First-principles data

HSE predicts that TaPt$_4$Zn$_3$ (P4/mmm) has a DOS near E$_F$ (about ±0.4 eV) of 0.276 states/eV per atom, a Voigt–Reuss–Hill shear modulus of 88.08 GPa, a VRH Young's modulus of 230.4 GPa, an elastic modulus C$_{11}$ of 369.5 GPa, an elastic modulus C$_{12}$ of 98.43 GPa and an elastic modulus C$_{13}$ of 152.5 GPa.
BEEF-vdW gives the (11-20) surface of MgHf2C (R3m) (6.5 Å film) a DOS near E$_F$ (about ±0.2 eV) of 0.686 states/eV per atom.
HSE gives a neutral cesium vacancy defect (Va$_{\mathrm{Cs}}$) (site 1 of 2) in Cs$_2$NaVF$_6$ (R$\bar{3}$m) (40-atom cell) a theoretical occupied-unoccupied gap of 0.030 eV, a total spin moment m$_s$ of the cell of 7 μB and a maximum atom-resolved spin moment of 1.637 μB.
HSE predicts that Cu$_3$CoSe$_4$ (P$\bar{4}$3m) has a DOS near E$_F$ (about ±0.4 eV) of 0.429 states/eV per atom, a spin polarization near the Fermi level of 25.30 % and a maximum atom-resolved spin moment of 2.087 μB.
PET-OMat-S (machine-learned potential) gives a lanthanum-for-barium substitution (La$_{\mathrm{Ba}}$) (next to 3 O) in Ba$_6$IrO$_2$ (C2/m) (1 in 18) a substitution energy of -0.95 eV.
PET-OMat-S (machine-learned potential) predicts that the (100) surface of FePtNi2 (I4/mmm) (7.3 Å film) has a surface energy γ of 2.22 J/m2.
HSE gives ordered Na$_{0.25}$Li$_{0.75}$S (C222) an electron band mass of 0.64 m_0.
optB88-vdW gives the (100) surface of CaMg2Zn9 (C2/m) (4.2 Å film) (remark: doubtful) a DOS near E$_F$ (about ±0.2 eV) of 0.467 states/eV per atom.
HSE gives RhAl$_2$ (10$\bar{1}$0) (P$\bar{6}$2m) (12.3 Å film) a theoretical band gap of 0.00 eV.
HSE predicts that MgHN (Ama2) has a theoretical smallest valence-to-conduction band gap at the same k-point of 3.939 eV.
r²SCAN+D3(BJ) gives a neutral selenium vacancy defect (Vac$_{\mathrm{Se}}$) (site 3 of 5) in ordered Hf$_{0.8}$Zr$_{0.2}$SeTe (P3m1) (45-atom cell) a DOS near E$_F$ (about ±0.4 eV) of 0.300 states/eV per atom.
HSE gives neutral palladium on the gold site (Pd$_{\mathrm{Au}}$) in Pd$_5$Au$_2$Cu (I4/mmm) (32-atom cell, from the pure elements) (remark: doubtful: it includes the strain energy of another functional's geometry) a defect formation enthalpy ΔH$_f$ of 0.29 eV.
r²SCAN+SOC predicts that a calcium-for-iridium substitution (Ca$_{\mathrm{Ir}}$) in D019 MoIr$_3$ (1 in 18) has a DOS near E$_F$ (about ±0.4 eV) of 0.667 states/eV per atom.
HSE predicts that the (001) surface of CaSn2Te3 (Immm) (13.4 Å film) has a VBM depth below vacuum of 4.94 eV.
HISS predicts that Pt$_2$NiAg (11$\bar{2}$0) (R$\bar{3}$m) (5.5 Å film) has a workfunction of 4.59 eV.
GGA-PBEsol predicts that AgCuF$_3$ (100) (Pnma) (5.5 Å film) has a ⟨d$_{NN}$⟩ of 1.970 Å and a film thickness measured between the outermost atomic centers of 4.535 Å.
optB88-vdW predicts that LuAgSn (10$\bar{1}$0) (P6$_3$mc) (8.0 Å film) has a workfunction of 4.59 eV.
PET-OMat-S+D3(BJ) (machine-learned potential) predicts that Be3SeS2 (C2/m) has a compression modulus of 40 GPa.
PET-OMat-S (machine-learned potential) predicts that Tl$_5$BiSe$_4$ (010) (C2/m) (6.4 Å film) has a surface energy γ of 0.28 J/m2.
GGA-PBEsol predicts that Ir$_5$Rh$_4$Co (P4/mmm) has a length of lattice vector a of 2.681 Å, a length of lattice vector c of 18.73 Å, a crystal density of 17.66 g/cc, a ⟨d$_{NN}$⟩ of 2.646 Å and a separation of the closest pair of atoms of 2.564 Å.
r²SCAN gives a sheet of MgSn3O4 (C2/m) (2 layers) an electron affinity of 2.99 eV.
GGA-PBEsol predicts that a neutral B vacancy in MnB2 (P6/mmm) (24-atom cell) has an average nearest-neighbor outward relaxation at the defect site of -0.056 Å and a maximum host-atom displacement Δr$_{max}$ of 0.056 Å.
MN15 gives CuHgF$_5$ (P$\bar{1}$) (remark: doubtful) a theoretical max. energy gap near E$_F$ of 3.618 eV.
r²SCAN gives neutral aluminum on the gallium site (Al$_{\mathrm{Ga}}$) in MnGaAlO$_4$ (Cmcm) (28-atom cell) (remark: not the ground state) a total spin moment m$_s$ of the cell of 20 μB and a maximum atom-resolved spin moment of 4.441 μB.